Computed values

r²SCAN gives Ti2RuNiBi2 (I-42d) a volume of 19.4 Å³/atom.

r²SCAN predicts that stannite-type Cu₂CdGeTe₄ (+2% uniaxial strain along [001]) has a volume of 28.8 Å³/atom.